Calculated properties

crystal & symmetry & case & functional & remark & result \\
\hline
monoclinic HfO$_{2}$ & - & H$_{\mathrm{i}}$–H$_{\mathrm{i}}$ center, charge -1, spin 1/2, about Ci symmetry, nucleus: O with 3 Hf at 2.04 to 2.10 Å and 2 H at 2.10 to 2.30 Å, 2.1 Å from the atom with the most spin, mean of 2 alike & DD-PBE0 on HSE06 geometries & this charge is never the stable one & ¹⁷O isotropic hyperfine coupling constant -4.39 MHz; ¹⁷O dipolar hyperfine coupling T (A∥ = a$_{iso}$ + 2T) -1.41 MHz; ¹⁷O NQCC 1.12 MHz; atomic spin population (Voronoi partitioning) 0.011 electrons \\
alpha-quartz SiO2 & P3221 & Mg on Si's site next to N on O's site, charge 0, spin 1/2, about C1 symmetry, nucleus: O with 2 Si at 1.62 to 1.64 Å, 2.71 Å from the atom with the most spin & HSE & - & ¹⁷O isotropic hyperfine coupling constant -3.97 MHz; ¹⁷O dipolar hyperfine coupling T (A∥ = a$_{iso}$ + 2T) -1.27 MHz; ¹⁷O NQCC -5.91 MHz; EFG asymmetry parameter η 0.31; atomic spin population (Voronoi partitioning) 0.006 electrons; p-orbital spin population in the atom's PAW sphere 0.004 electrons \\